Calculated properties

Calculations on CsScCdCl₆ (cesium scandium cadmium chloride) (#149) with HSE06 yield a bulk modulus B of 15 GPa. Calculations on NbCrCo (Imma) with optB88-vdW yield an average DOS within approximately ±0.2 eV of the Fermi level of 1.393 states/eV per atom. With r²SCAN, we obtain for AlZnPS (#160) an enthalpy of formation of -0.88 eV per atom. With GFN1-xTB (tight binding), we obtain for Al₃GaP₃Sb (#8) a cell volume per atom of 22.4 Å^3/atom. Calculations on InB₄N₃As₂ (#160) with MACE-MPA-0 (machine-learned potential) (remark: doubtful: it relaxed to a cell whose proportions differ from the given one's by over 8%) yield an elastic stiffness c11 of 174.4 GPa, an elastic stiffness c12 of 193.3 GPa, an elastic stiffness c13 of 119.1 GPa, an elastic stiffness c33 of 380.7 GPa and an elastic stiffness c44 of 73.99 GPa. With HSE06, we obtain for Rb₂Ca₂SbBi (#99) a computed E_g^dir of 1.831 eV, a G_VRH of 9.81 GPa, an E_Hill of 24.92 GPa, an elastic stiffness c11 of 38.08 GPa, an elastic stiffness c12 of 4.14 GPa and an elastic stiffness c13 of 12.44 GPa. With LDA, we obtain for ScAlB₄ (scandium aluminum boride) (#47) an average DOS within approximately ±0.4 eV of the Fermi level of 0.210 states/eV per atom and a ScB₂–AlB₂ mixing energy (P6/mmm endmembers as reference) of -21.19 meV per atom. Calculations on V5Sn (Cmmm) with r²SCAN yield a lowest zone-center optical phonon frequency (negative if imaginary) of 131.7 1/cm.